Computed values

PBEsol predicts that ordered Zn2Sn0.5Si0.5O4 (I-4) (remark: doubtful: the cell and its end members may not have kept one structure) has a formation energy referenced to the I-42d phases of Zn2SiO4 and Zn2SnO4 of 33.60 meV atom⁻¹.